1. w-AlN, Si-for-Al substitution next to a Si-for-Al substitution, q = 0: r2SCAN meta-GGA (remark: such values missed their lab check, which had only other elements) initial-state Al 2p binding-energy shift from the perfect crystal (mean over 2 atoms 2.9 Å from the defect's centre) -0.15 eV, initial-state Al 2p binding-energy shift from the perfect crystal (one atom 3.6 Å from the defect's centre) 0.23 eV, initial-state Al 2p binding-energy shift from the perfect crystal (mean over 2 atoms 3.7 Å from the defect's centre) -0.20 eV, initial-state Al 2p binding-energy shift from the perfect crystal (mean over 2 atoms 4.2 Å from the defect's centre) 0.14 eV, initial-state Al 2p binding-energy shift from the perfect crystal (one atom 4.4 Å from the defect's centre) 0.22 eV, initial-state Al 2p binding-energy shift from the perfect crystal (one atom 6.1 Å from the defect's centre) -0.34 eV